r2SCAN+rVV10 gives CaSn2Sb [P4/mmm] an electrons per atom (filled shells, Sb 5p) of 3.7 and a band centre from the Fermi level (filled shells, Sb 5p) of -2.82 eV.
r2SCAN predicts that CeSi2 [I41/amd] has an electrons per atom (filled shells, Ce 5d) of 2.4, a band centre from the Fermi level (filled shells, Ce 5d) of -2.84 eV, an electrons per atom (filled shells, Ce 4f) of 1.1, a band centre from the Fermi level (filled shells, Ce 4f) of -0.41 eV, an electrons per atom (filled shells, Si 3p) of 2.7 and a band centre from the Fermi level (filled shells, Si 3p) of -3.89 eV.
r2SCAN gives Zn2AuAg2 [#12] an electrons per atom (filled shells, Ag 4d) of 9.9, a band centre from the Fermi level (filled shells, Ag 4d) of -5.10 eV, an electrons per atom (filled shells, Au 5d) of 9.8, a band centre from the Fermi level (filled shells, Au 5d) of -4.92 eV, an electrons per atom (filled shells, Zn 3d) of 10 and a band centre from the Fermi level (filled shells, Zn 3d) of -7.80 eV.
r2SCAN gives Sm3Si2O6Cl5 [C2/m] an electrons per atom (filled shells, Sm 5d) of 1.2, a band centre from the valence band top (filled shells, Sm 5d) of -2.11 eV, an electrons per atom (filled shells, Si 3p) of 0.9, a band centre from the valence band top (filled shells, Si 3p) of -4.32 eV, an electrons per atom (filled shells, O 2p) of 5.1 and a band centre from the valence band top (filled shells, O 2p) of -2.46 eV.
r2SCAN predicts that LuGa [Cmcm] has an electrons per atom (filled shells, Ga 4p) of 2.4 and a band centre from the Fermi level (filled shells, Ga 4p) of -2.20 eV.
r2SCAN+rVV10 gives Cu3TeS [#11] an electrons per atom (filled shells, Cu 3d) of 9.7, a band centre from the Fermi level (filled shells, Cu 3d) of -2.63 eV, an electrons per atom (filled shells, Te 5s) of 1.8, a band centre from the Fermi level (filled shells, Te 5s) of -12.00 eV, an electrons per atom (filled shells, Te 5p) of 4.7 and a band centre from the Fermi level (filled shells, Te 5p) of -3.75 eV.
r2SCAN+U gives Sn2Ti3Mn3O16 [#8] an electrons per atom (filled shells, Mn 3d) of 4.8, a band centre from the valence band top (filled shells, Mn 3d) of -3.83 eV, an electrons per atom (filled shells, Ti 3d) of 1.9, a band centre from the valence band top (filled shells, Ti 3d) of -3.33 eV, an electrons per atom (filled shells, Sn 5s) of 0.6 and a band centre from the valence band top (filled shells, Sn 5s) of -6.46 eV.
r2SCAN predicts that CaRu2O6 [Pnma] has an electrons per atom (filled shells, Ru 4d) of 5.6, a band centre from the valence band top (filled shells, Ru 4d) of -4.58 eV, an electrons per atom (filled shells, O 2p) of 4.9 and a band centre from the valence band top (filled shells, O 2p) of -3.77 eV.
r2SCAN+rVV10 predicts that C8H6O5Zn [#15] has an electrons per atom (filled shells, O 2p) of 4.9 and a band centre from the valence band top (filled shells, O 2p) of -3.52 eV.
r2SCAN+rVV10 gives N4H16P2O7 [#15] an electrons per atom (filled shells, O 2p) of 5.1 and a band centre from the valence band top (filled shells, O 2p) of -2.27 eV.
r2SCAN gives Ba9Nb2(N3)N9 [P-1] an electrons per atom (filled shells, Ba 5p) of 5.9, a band centre from the valence band top (filled shells, Ba 5p) of -12.48 eV, an electrons per atom (filled shells, Nb 4d) of 3.4, a band centre from the valence band top (filled shells, Nb 4d) of -2.39 eV, an electrons per atom (filled shells, N 2p) of 4.2 and a band centre from the valence band top (filled shells, N 2p) of -1.86 eV.
r2SCAN+rVV10 gives GeB2O5 [#1] an electrons per atom (filled shells, Ge 4s) of 0.6, a band centre from the valence band top (filled shells, Ge 4s) of -7.69 eV, an electrons per atom (filled shells, Ge 4p) of 1.0, a band centre from the valence band top (filled shells, Ge 4p) of -4.36 eV, an electrons per atom (filled shells, B 2p) of 1.0 and a band centre from the valence band top (filled shells, B 2p) of -4.30 eV.